hydroxylated α-cristobalite SiO₂(101) (single silanols, 4.9 OH/nm²), those unreacted O-H bonds that were held in place (1 per cell) around the step O-H* + MoOCl4 → O-MoOCl3* + HCl, cell covering 1.6 square nanometres; finite-field PBEsol (remark: not checked against measurements; each bond is taken as a local mode); total IR absorption intensity of these bonds' stretches in the step's initial state (E-field along the surface normal): 2 km/mol